Simulation summary

crystal  space group  lab value  method  remark  result
InSb0.125P0.875/In0.4375Al0.5625As0.3125P0.1875Sb0.5 heterostructure on InP(001)  -  -  HSE06 with spin–orbit coupling  -  conduction band offset Ec(In0.4375Al0.5625As0.3125P0.1875Sb0.5) − Ec(InP0.875Sb0.125) 0.728 eV; valence band offset Ev(InP0.875Sb0.125) − Ev(In0.4375Al0.5625As0.3125P0.1875Sb0.5) -0.358 eV; calculated band gap of InSb0.125P0.875 0.925 eV; calculated band gap of In0.4375Al0.5625As0.3125P0.1875Sb0.5 1.30 eV
Bi(0001) on BiOCl(001) (matlockite structure)  -  -  r2SCAN+rVV10 with HSE06 band edges  -  n-type Schottky barrier height -0.00976 eV
Bi2Te2S on GaSe  -  -  r2SCAN+rVV10 with HSE06 band edges  this method failed a lab check: barrier for holes  valence band offset Ev(GaSe) − Ev(Bi2Te2S) -0.707 eV
tetragonal GeO2 (110) covered by cubic MgRh2O4 (100)  -  -  r2SCAN+rVV10  -  work of separation 2.87 J/m2; shortest distance across the interface 1.82 Å; interface dipole barrier -0.293 eV
In0.125Ga0.875Sb/In0.25Ga0.75As0.3125Sb0.6875 on InAs(001)  -  -  HSE06 with spin–orbit coupling  -  conduction band offset Ec(In0.25Ga0.75As0.3125Sb0.6875) − Ec(In0.125Ga0.875Sb) -0.293 eV; valence band offset Ev(In0.125Ga0.875Sb) − Ev(In0.25Ga0.75As0.3125Sb0.6875) 0.162 eV; calculated band gap of In0.125Ga0.875Sb 0.468 eV; calculated band gap of In0.25Ga0.75As0.3125Sb0.6875 0.336 eV
hexagonal Er (0001) covered by tetragonal Nb3Si2 (110)  -  -  r2SCAN+rVV10  -  work of separation 4.05 J/m2; shortest distance across the interface 2.86 Å; contact potential difference (CPD) 1.25 eV
BL Bi2Se3  -  -  r2SCAN+rVV10  this method failed a lab check: work of separation  work of separation 0.290 J/m2
rhombohedral MoS2 (0001)/cubic GaAs (111)B heterojunction, lattice match 2  -  -  r2SCAN+rVV10 with HSE06 band edges  -  valence band offset Ev(MoS2) − Ev(GaAs) -0.821 eV; conduction band offset Ec(MoS2) − Ec(GaAs) -0.716 eV
I-42d CuGaSe2(101) on Fd-3m Si(111), fit 2  -  -  r2SCAN+rVV10  -  shortest distance across the interface 2.26 Å
Ir (111)/LaOBr (001) interface  -  -  r2SCAN+rVV10  -  interlayer distance at the interface 3.03 Å
cubic LaZn (110) covered by trigonal IrGe4 (10-11), lattice match 2  -  -  r2SCAN+rVV10  -  work of separation 2.41 J/m2; shortest distance across the interface 2.45 Å; contact potential difference (CPD) 1.50 eV
rock-salt TaC  Fm-3m  shear modulus = 220 GPa (B1, 300 K), Young's modulus = 560 GPa  r2SCAN  -  shear modulus μ 232 GPa; Young's modulus of elasticity 567 GPa
P-3m1 SrMg2Sb2(0001) on C2/c Lu2SiO5(11-1)  -  -  r2SCAN+rVV10 with HSE06 band edges  -  valence band offset Ev(SrMg2Sb2) − Ev(Lu2SiO5) 4.72 eV; conduction band offset Ec(SrMg2Sb2) − Ec(Lu2SiO5) -0.503 eV
cubic Li2O (111)/orthorhombic BiNbO4 (010) heterojunction  -  -  r2SCAN+rVV10 with HSE06 band edges  -  valence band offset Ev(Li2O) − Ev(BiNbO4) 0.137 eV; conduction band offset Ec(Li2O) − Ec(BiNbO4) 2.66 eV
monoclinic PbTi3O7 (001)/rhombohedral Al6Ge5 (11-20) heterojunction  -  -  r2SCAN+rVV10 with HSE06 band edges  -  valence band offset Ev(PbTi3O7) − Ev(Al6Ge5) -2.24 eV; conduction band offset Ec(PbTi3O7) − Ec(Al6Ge5) 0.236 eV
Pa-3 CuS2(100) on Fm-3m CoO(100)  -  -  r2SCAN+rVV10  this method failed a lab check: work of separation  work of separation 1.10 J/m2